Computed values

1. Cr2SiO4 in I-42m: r2SCAN+U calculated smallest direct gap 2.39 eV
2. Cr₂O₃ (chromic oxide) in Immm: r2SCAN+U magnetization M 0.00 μB per atom
3. VS (vanadium monosulfide) in P6₃/mmc: DFT-r2SCAN magnetization M 0.00 μB per atom
4. BaSbO2(OH)3 in P-1: r2SCAN+rVV10 calculated band gap 3.93 eV
5. CrGaO₃ in R3c: r2SCAN+rVV10 average volume per atom 9.6 Å3/atom
6. LiGdW₂O₈ (lithium gadolinium tungstate) in P2/c: r2SCAN+U ΔH_f -2.67 eV per atom
7. Ca₂SrP₂ in P3̄m1: r2SCANh calculated band gap 2.47 eV
8. ThP7 in P212121: DFT-r2SCAN calculated density 4.90 g/cc, cohesive energy per atom 4.16 eV per atom, density of states at the Fermi energy 0.11 per eV per atom
9. AuPtCa₂ in Fm3̄m, compare: structure: RPBE volume V from the Hammer–Hansen–Nørskov functional (RPBE) 23.81 Å3/atom, RPBE formation energy -0.825 eV per atom
10. CaAl₁₂O₁₉ (CA6) in P6₃/mmc: DFT-HSE06 calculated smallest direct gap 6.43 eV, calculated density 3.81 g/cc, E_compound − E_competing phases 9 meV atom⁻¹; vs observed: density = 3.69 g/cm³ (hibonite)
11. V₂HfLi₂O₅ in P1̄: DFT-r2SCAN magnetization M 0.00 μB per atom
12. CuRb₂C₃ in R3m: a learned potential, harmonic, on a structure that the potential relaxed and DFT didn't MLIP-predicted lowest ω_opt(Γ) (< 0 if imaginary) 25 1/cm, MLIP highest zone-center phonon frequency without the non-analytical correction 1982 1/cm, lowest phonon frequency at cell-doubling wavevectors from a machine-learning potential (negative if imaginary) 9 1/cm, MLIP minimum phonon frequency ω_min (negative if imaginary, otherwise 0) 0 1/cm, highest phonon frequency from a machine-learned interatomic potential 1982 1/cm, first moment of the normalised phonon DOS from a machine-learned potential 332 1/cm
13. NSe₂Cl₃ in P1̄: r2SCAN+D4 magnetization M 0.00 μB per atom
14. CoMnSc in Imma: DFT-r2SCAN average volume per atom 15.0 Å3/atom
15. S₄I in P2₁/m: r2SCAN+D4 magnetization M 0.00 μB per atom
16. CsAu2Sb in Fd-3m: DFT-r2SCAN calculated density 5.18 g/cc, E_compound − E_competing phases 213 meV atom⁻¹, cohesive energy per atom 2.75 eV per atom